DFT results

| Formula | Space group | Functional | Remark | Highest-frequency Γ mode without LO–TO splitting [cm-1] |
|---|---|---|---|---|
| InGaB2P4 | Amm2 | HSE06 | without LO-TO splitting | 685 |